Crystal & Space group & System & Functional & Net moment [μB per atom] & experiment \\
\hline
nickel & Fm$\bar{3}$m, #225 & - & DFT (PBEsol) & 0.6 & saturation moment per atom = 0.6 μB (fcc) \\
B2 NiMn & Pm-3m & - & rev-vdW-DF2 & 2.2 & - \\
Ta-Mo-Co compound Ta$_{2}$MoCo & Fm$\bar{3}$m, #225 & (110) surface plane, 8.9 Å film & rev-vdW-DF2 & 0.1 & - \\
Ni-Fe-Pd-Co compound Ni$_{3}$Fe$_{4}$Pd$_{2}$Co$_{3}$ & P321, #150 & - & WC & 1.5 & - \\
CoCu & R-3m & (11-20) surface, 6.2 Å film & AM05 & 0.8 & - \\
Ti-Fe-Co compound Ti$_{2}$FeCo & P4/mmm, #123 & - & AM05 & 0.2 & - \\
diiron trioxide & R$\bar{3}$c, #167 & - & DFT (PBEsol) & 0.4 & Fe2O3 (γ, Fd-3m): saturation moment per atom = 0.46 μB (extrapolated to 0 K) \\
chromium phosphorus tetrasulfide & C2/m, #12 & 2D slab, 2 layers & DFT (r2SCAN) & 0.5 & - \\
Cu2Sb-type MnAlGe & P4/nmm & - & optB86b-vdW & 0.6 & saturation moment per atom = 0.567 μB (Cu2Sb type, spontaneous moment) \\
titanium tantalum oxide TiTaO$_{4}$ & P2$_{1}$/c, #14 & - & HSEsol & 0.2 & - \\
chromium iron antimonide CrFeSb$_{2}$ & P$\bar{3}$m1, #164 & (10$\bar{1}$0) surface plane, 6.8 Å film & DFT (PBEsol) & 1.1 & - \\
BaFe2P2O8 & P-1 & (100) surface, 12.1 Å film & DFT (PBE) & 0.6 & - \\